DFT results

PBEsol on HSE06 geometries run on rutile SnO2 [P42/mnm], Nb on Sn's site next to Zn on Sn's site, charge 0, spin 1/2, about Cs symmetry, nucleus: Sn with 6 O at 2.01 to 2.08 Å, 4.7 Å from the atom with the most spin (remark: the isotropic part lacks core polarization) finished: ¹¹⁹Sn isotropic hyperfine parameter = 31.8 MHz, anisotropic ¹¹⁹Sn hyperfine coupling constant b (A∥ = a + 2b) = 0.38 MHz